DFT results

compound	symmetry	system	functional	remark	result
Zr3Ta2AlC2	P3m1	neutral Ta vacancy (site 1 of 2), 32-atom cell	GGA-PBEsol	-	DOS within ~0.4 eV of E_F 0.593 states/eV per atom
Y2HfO5	Cmcm	(001) surface, 10.8 Å film	GGA-PBEsol	-	VBM depth below vacuum 4.4 eV
Ta2Fe3Ga	P63/mmc	Pb substituting for Ga, 1 in 6	GGA-PBEsol	-	DOS within ~0.4 eV of E_F 0.910 states/eV per atom; DOS spin polarization near E_F 4.97 %; net magnetic moment of the simulation cell (spin only) 26.29 μB; largest atomic spin magnetic moment 1.563 μB
HfMoFe4	F-43m, cubic	Zr_Hf defect, substitution level 1/4	TM	doubtful: it includes the strain energy of another functional's geometry	ΔE_sub 0.3 eV
DyNiIn2	Cmcm	(010) surface, 10.2 Å film	MACE-MPA-0 (machine-learned potential)	-	surface formation energy 0.9 J/m²
HfZrCSi	P4/mmm, tetragonal	(110)-oriented surface, 12.5 Å thick layer	r²SCAN+SOC	doubtful: it includes the strain energy of another functional's geometry	surface formation energy 1.0 J/m²
InGa6As4Sb3	P1, triclinic	neutral Va_Sb defect (site 1 of 3), supercell of 28 atoms	r²SCAN	-	average outward displacement of the defect's nearest neighbors -0.346 Å; largest atomic shift in the host crystal 0.918 Å
ScGeSe3	Cmc21	-	rVV10	-	ΔE_f -0.9 eV atom⁻¹
WMo3Se6Te2	Pmm2, orthorhombic	Sb_Te defect, substitution level 1/4	optB88-vdW	doubtful: it includes the strain energy of another functional's geometry	ΔE_sub 1.2 eV
MgY3Ag4	P4/mmm, tetragonal	neutral Va_Y defect (site 1 of 3), supercell of 32 atoms	HSE12	-	DOS within ~0.4 eV of E_F 0.565 states/eV per atom
VPd3	P6_3/mmc, hexagonal	(0001)-oriented surface, 6.6 Å thick layer	HISS	doubtful: the cells may be in different spin or electronic states, so their differences needn't come from the stated change	workfunction 4.6 eV
Rb2Mn3Se4	Ibam, orthorhombic	neutral Va_Mn defect (site 1 of 2), supercell of 36 atoms	GGA-PBEsol	not the ground state	computed energy separation between the highest filled and lowest empty states 0.000 eV
SrPdAuSn2	P4/nmm, tetragonal	(100)-oriented surface, 9.3 Å thick layer	LDA	-	DOS within ~0.2 eV of E_F 0.551 states/eV per atom
In3AlSb4	C2/m, monoclinic	(100)-oriented surface, 21.0 Å thick layer	LDA	doubtful: it includes the strain energy of another functional's geometry	surface formation energy 0.5 J/m²
TaPd2	Immm	Ti substituting for Pd, 1 in 18	r²SCAN	-	ΔE_sub 1.1 eV
Mg3IrAu2	P4/mmm, tetragonal	(110)-oriented surface, 11.0 Å thick layer	GGA-PBEsol	-	surface formation energy 1.3 J/m²